Calculated properties

GGA-PBEsol predicts that monoclinic (P21/c) HfO2 with Y on 12.5% of the cation sites and compensating vacancies on 3.12% of the O sites, with the dopants clustered on neighbouring sites (stress-free, Hf28Y4O62 cell) (remark: not checked against measurements) has an energy relative to the polar Pca21 phase of -42.3 meV per formula unit. BEEF-vdW on rev-vdW-DF2 geometries gives an ordered monolayer of the carboxylic acid C12H24O3 (R-COOH → RCOO* + ½ H2, R = 11-hydroxyundecyl) on unfunctionalized NiAl(110) (4.33 molecules per nm², 1 per cell) (remark: not checked against measurements) a reaction energy per molecule (from the uncoated surface and the gas, negative if favourable) of -2.20 eV and a work function of the uncoated surface of 4.93 eV. ωB97M-V//r2SCAN+rVV10 gives the reaction O-H* + ZrCp(NMe2)3 → O-Zr(C5H5)(NMe2)2* + HNMe2 (first ligand exchange) on m-ZrO2(-111) carrying 2.3 terminal OH/nm², 2.3 bridging OH/nm² and 2.3 H2O/nm² (1.33 nm² cell) (remark: r2SCAN+rVV10 missed its lab check on barriers; a lower path may exist) an activation barrier (from the adsorbed state) of 0.16 eV, a transition-state energy (relative to the separated reactants) of -0.99 eV and a reverse barrier (from the adsorbed products) of 0.50 eV. TASK on r2SCAN geometries predicts that Si3Ge (P-4m2) with N on 0.521% of the Si sites (1.9×10²⁰ cm⁻³) (ordered alloy, periodic array of neutral dopants, site beside 4 Si, at the undoped r2SCAN lattice, site symmetry m, no spin-orbit coupling) (remark: not checked against measurements; other states lie between the host-like edges) has a calculated change in the band gap on doping (between the host-like band edges) of 0.010 eV. GGA-PBEsol predicts that an isolated Al adatom on Rh(111) under 3% biaxial compressive strain (remark: the same calculation in r2SCAN+rVV10 missed its lab check on metal adatoms) has an adsorption energy from the free atom (negative if bound) of -4.545 eV. PBE0-D3(BJ)//ωB97X-D3(BJ) predicts that the gas-phase dissociative electron attachment e⁻ + HfCl3(hmds) → HfCl2(hmds)⁻ + Cl (hmds: bis(trimethylsilyl)amido) (remark: not checked against measurements) has a thermochemical threshold energy at 0 K of 4.30 eV. r2SCAN+rVV10 gives the band of the O-H stretch of OH bonded to Zr (one mode per cell) at the reacting site after the step Zr-O-H* + Hf(NMe2)4 → Zr-O-Hf(NMe2)3* + HNMe2 (earlier: ZrCl4 binds at O-H and loses Cl as HCl, then H2O replaces the grafted group's Cl with OH, releasing HCl (three times)) on hydroxylated (101) face of α-cristobalite SiO2 with 4.9 OH nm⁻² present as single silanols (1.6 nm² cell) (remark: the product may have lower forms) a mean length of the stretching bonds of 0.959 Å and a Cartesian force constant between the bond's two atoms (along the bond) of 50.9 eV/Å². r2SCAN+rVV10 predicts that wurtzite Zn0.67Mg0.33O:Sc with 12.5% cation-site substitution and 6.25% of cation sites vacant for charge compensation (stress-free, one quasi-random Zn23Mg16Sc6O48 cell, single domain) (remark: not checked against measurements) has a piezoelectric constant e31 of -0.45 C/m², a piezoelectric constant e15 of -0.31 C/m² and a piezoelectric constant e31,f of a clamped film of -4.34 C/m². rev-vdW-DF2 gives an ordered monolayer of the amine C4H11N (R-NH2 → RNH2*, R = butyl) on bare CoSi2(111), ending in a Si-Co-Si trilayer (3.28 molecules per nm², 2 per cell) (remark: not checked against measurements; not every molecule is bonded to the surface) a reaction energy per molecule (from the uncoated surface and the gas, negative if favourable) of -1.15 eV and a reaction energy per area (from the uncoated surface and the gas, negative if favourable) of -3.8 eV/nm². DD-RSH-CAM gives a Nb substitutional on Al in Al3N4Y in #8 (an ordered alloy, on the 2a site with 4 N neighbours at a mean 1.95 Å) (remark: less sure for a partly filled d or f shell) a transition level above valence band (+2/+1) of 2.85 eV, a transition level below conduction band (+2/+1) of 1.41 eV, a transition level above valence band (+1/0) of 3.30 eV and a transition level below conduction band (+1/0) of 0.96 eV. rev-vdW-DF2 gives Ru(C6H6)(chd) adsorbed on Ru(10-15) precovered with 5.9 O per nm² (1.69 nm² cell, chd: 1,3-cyclohexadiene) (remark: the layer rearranges into a higher form than its reference, and a lower one may exist; an adsorbate's ring lies on the surface, and has nearly left its metal; the search may have missed a lower arrangement of the layer) a net Bader charge on the adsorbate of -0.05 e, a work function change on adsorption of -0.99 eV and a highest harmonic wavenumber of the adsorbate of 3099 cm-1. GGA-PBEsol predicts that a single Ag atom adsorbed at a close-packed step of Ta(110) has an energy at the step's foot relative to the terrace of -0.287 eV. r2SCAN+rVV10 gives GeH4 at the H-terminated 4H-SiC(0001) surface, one H atom per topmost Si (coverage 1.02 per nm², intact) (remark: not checked against measurements) an adsorption energy (negative if bound) of -0.13 eV. PBEsol on HSE06 geometries predicts that a N antisite on the O site paired with a C substitutional on N in sinoite (disilicon dinitride oxide) (charge +1, spin 1/2, about C1 symmetry, nucleus: Si with 1 O at 1.64 Å, 2 N at 1.70 to 1.71 Å and 1 C at 2.02 Å, 3.15 Å from the atom with the most spin) has a net spin on the atom (in its Voronoi cell) of 0.053 electrons. transition-state theory with Eckart tunneling on PBE0-D3(BJ)//ωB97X-D3(BJ) predicts that the protonolysis reaction TiF4(g) + CH3CH2OH(g) → Ti(CH3CH2O)F3(g) + HF(g) (remark: the same calculation in ωB97M-V missed its lab check on rates) has a log10 of the rate constant in cm³ molecule⁻¹ s⁻¹ (100 °C, high-pressure limit) of -16.2, a log10 of the rate constant in cm³ molecule⁻¹ s⁻¹ (200 °C, high-pressure limit) of -15.8, a log10 of the rate constant in cm³ molecule⁻¹ s⁻¹ (300 °C, high-pressure limit) of -15.5 and a log10 of the rate constant in cm³ molecule⁻¹ s⁻¹ (400 °C, high-pressure limit) of -15.3. PBEsol (partly with r2SCAN force constants) + T-matrix and Boltzmann transport predicts that a B substitutional on N in wurtzite gallium nitride in #186 (charge -1, 1 unpaired electron, no free-carrier scattering, 1e20 defects/cm³, 300 K, relaxation-time approximation) (remark: the same calculation in r2SCAN missed its lab check on dopants that give free carriers; the defect's scattering is probably a little low; leaves out scattering by the defect's spin or reorientation; the change in the bonds probably reaches beyond the atoms calculated; from a small supercell, whose images affect the defect strongly) has a phonon frequency (below which 50% of the heat is carried) of 2.5 THz and a phonon mean free path (below which 50% of the heat is carried) of 160 nm. HSE06 on r2SCAN geometries gives a Ga atom (bonded to 4 O; to 5 O without the defect; 2.37 Å from the defect) at an O vacancy (charge +2; the missing O was bonded to 3 In and 1 Ga; nearest metals In at 2.2 Å, In at 2.3 Å, Ga at 2.4 Å, In at 2.5 Å and In at 3.3 Å) in a-InGaZnO (In:Ga:Zn = 2:1:1) (remark: such values missed their lab check; a learned potential made the glass; the sign means little, as η is near 1) a quadrupole coupling C_Q of ⁷¹Ga of -14.9 MHz. binary-encounter-Bethe (BEB) theory on G0W0 levels//ωB97X-D3(BJ) gives gaseous SiO (name: silicon monoxide) (remark: not checked against measurements) an electron-impact ionization rate coefficient (Maxwellian electrons, kT = 2 eV) of 8.6e-17 m³/s, an electron-impact ionization rate coefficient (Maxwellian electrons, kT = 3 eV) of 8.6e-16 m³/s, an electron-impact ionization rate coefficient (Maxwellian electrons, kT = 5 eV) of 6.2e-15 m³/s and an electron-impact ionization rate coefficient (Maxwellian electrons, kT = 10 eV) of 3.3e-14 m³/s. HSE06 on r2SCAN geometries gives Mn_Al at the Al core of the perfect 60° dislocation in aluminum arsenide (AlAs) in #216 (Burgers vector 1/2⟨110⟩, line along ⟨110⟩, glide plane (111), core structure: glide set, with a 5/7 ring and a single period, one defect per 16.1 Å of line) (remark: the same calculation in r2SCAN missed its lab check in Si; includes the potential of a charged line, which depends on the cell) a binding energy to the dislocation (positive if they attract, Fermi level 0.43 eV above the valence band) of 1.25 eV and a binding energy to the dislocation (positive if they attract, Fermi level 1.48 eV above the valence band) of 0.66 eV. r²SCAN predicts that an O atom (bonded to 2 Ga and 1 Zn; 3.73 Å from the defect) at an O vacancy (charge 0; the missing O was bonded to 2 Ga and 1 Zn; nearest metals Ga at 1.5 Å, Ga at 1.7 Å, Zn at 2.5 Å, Ga at 3.5 Å and Ga at 3.8 Å) in amorphous gallium-zinc oxide (1:1 Ga:Zn) (remark: such values missed their lab check; a learned potential made the glass) has a quadrupole coupling C_Q of ¹⁷O of 6.52 MHz and a field-gradient asymmetry η of 0.37. HISS predicts that a Ge vacancy near the interface of HfO2/SiO2 on Si0.75Ge0.25(001) strained in-plane to Si (4.5 Å into the Si0.75Ge0.25 from interface 4, the lower (001) face of Si0.75Ge0.25 against SiO2, at a site bonded to 1 Ge + 3 Si, Fermi level at the VBM of Si0.75Ge0.25, against Ge) (remark: one site in one model; a nearby site is lower; a lower state of another sort isn't counted; not converged with the cell's size; not checked against measurements) has a formation energy (charge +1) of 3.99 eV, a formation energy (charge -1) of 5.02 eV and a formation energy (charge -2) of 5.93 eV. HISS predicts that a Si vacancy near the interface of a HfO2/SiO2 stack on Si(110) (6.5 Å into the Si from interface 4, the lower (110) face of Si against SiO2, at a site bonded to 4 Si, Fermi level at the VBM of Si, against Si) (remark: one site in one model; a nearby site is lower; a lower state of another sort isn't counted; not checked against measurements) has a formation energy (charge +2) of 4.31 eV, a formation energy (charge +1) of 4.23 eV, a formation energy (charge -1) of 5.51 eV and a formation energy (charge -2) of 6.76 eV. HSE predicts that an Ir substitutional on Zn in wurtzite zinc oxide (charge +2, spin 1/2, about Cs symmetry, nucleus: Zn with 4 O at 1.94 to 2.01 Å, 3.5 Å from the atom with the most spin, mean of 2 alike) (remark: sensitive to the k-mesh) has a quadrupole coupling eQVzz/h of ⁶⁷Zn of 18.4 MHz, a field-gradient asymmetry η of 0.07, a net spin on the atom (in its Voronoi cell) of 0.012 electrons, a net s spin on the atom (in its PAW sphere) of 0.003 electrons, a net p spin on the atom (in its PAW sphere) of 0.005 electrons and a net d spin on the atom (in its PAW sphere) of 0.005 electrons. ωB97M-V//r2SCAN+rVV10 gives the reaction Mg* + 2 F* + 2 NH3(g) → Mg vacancy + Mg(NH2)2(g) + 2 HF(g) at a top Mg atom (originally bonded to 5 F) on MgF2(110) surface (1.58 nm² cell) (remark: r2SCAN+rVV10 missed its lab check on which materials etch) an overall reaction energy per atom removed of 8.54 eV.